First-principles data

- (112)-oriented Na$_2$CaSnS$_4$ surface (space group #82): DFT-r2SCAN γ$_{surf}$ 0.49 J/m2
- WO3 (space group P21/c): r2SCAN+U magnetic moment 0.00 μB/atom
- (110)-oriented CaLaAlO$_4$ surface (space group #107): band alignment in G0W0 (on r2SCAN's bands) (remark: about 1.4 eV more on a face of like energy) G0W0 driving force for photocatalytic hydrogen evolution at pH 7 2.06 eV
- Pb3TiO6 (space group Cmc21): DFT-r2SCAN density 8.21 g/cm³, signed distance to the hull of all other phases (positive above) 105 meV/atom, cohesion energy 4.74 eV atom⁻¹
- scheelite-type AgReO$_4$: DFT-HSE06 computed minimum direct band gap 3.73 eV, bandgap calculated with spin–orbit coupling (SOC) 3.52 eV
- Na4NpO5 (space group I4/m): r2SCAN+U shear modulus G 40 GPa, elastic modulus (E) 96 GPa
- 9R perovskite BaSiO$_3$, N$_{O}$: the study of a defect (r2SCAN, against HSE06's band edges) energy of formation of the defect with the Fermi energy at the gap centre, in the growth limit that favours it 1.24 eV
- (01$\bar{1}$5)-oriented eta-Hf$_3$N$_2$ surface (space group #166): DFT-r2SCAN ΔE$_{ads}$ of undissociated H$_2$O at the r²SCAN level -0.87 eV
- KAu$_3$In$_4$ (space group #62): DFT-r2SCAN density 8.77 g/cm³, signed distance to the hull of all other phases (positive above) 61 meV/atom, cohesion energy 2.88 eV atom⁻¹, density of states at the Fermi level 0.33 per eV per atom
- (01$\bar{1}$2)-oriented Zr$_5$Al$_2$C$_3$ surface (space group #166): DFT-r2SCAN γ$_{surf}$ 1.80 J/m2
- Ag$_2$CuSbS$_4$ (space group #121): r2SCAN+rVV10 ΔH$_f$ -0.19 eV atom⁻¹
- CaMgPb (space group #62): DFT-r2SCAN magnetic moment 0.00 μB/atom
- Ba$_7$Sn(BO$_3$)$_6$ (space group #148): DFT-r2SCAN ΔH$_f$ -2.92 eV atom⁻¹
- (301)-oriented RbVN$_2$ surface (space group #122): DFT-r2SCAN (remark: perhaps lowered by a distortion) γ$_{surf}$ 1.38 J/m2
- BeCdSi$_2$As$_4$ (space group #82): DFT-HSE06 computed band gap 1.80 eV
- Be$_2$SnGeAs$_4$ (space group #82): DFT-HSE06 computed band gap 1.30 eV
- (010)-oriented Ca$_2$InAsN$_4$ surface (space group #31): DFT-r2SCAN γ$_{surf}$ 1.02 J/m2
- Pm$_2$SCl$_2$ (space group #166): rev-vdW-DF2 density 5.09 g/cm³, signed distance to the hull of all other phases (positive above) -20 meV/atom, density of states at the Fermi level 0.34 per eV per atom
- (001)-oriented Mg$_2$Ag$_5$Sn surface (space group #123): DFT-r2SCAN r2SCAN-calculated adsorption energy E$_{ads}$ for H$_2$O -0.76 eV, r2SCAN-calculated adsorption energy E$_{ads}$ for NH$_3$ -0.93 eV, r²SCAN relative adsorption energy ΔΔE_ads(H$_2$O − NH$_3$) 0.17 eV
- NaTbSe2 (space group R-3m): DFT-r2SCAN CBM effective mass 0.50 m_e
- EuNi2Sb2 (space group I4/mmm), (116) surface: r2SCAN+rVV10 γ$_{surf}$ 0.93 J/m2
- CuAs$_2$O$_6$ (space group #12): r2SCAN+U+rVV10 computed minimum direct band gap 2.05 eV
- La2NiIr2 (space group Immm): DFT-r2SCAN ΔH$_f$ -0.62 eV atom⁻¹
- Ba$_2$LaCu$_2$CoO$_7$ (space group #46): DFT-r2SCAN volume 14.4 Å3/atom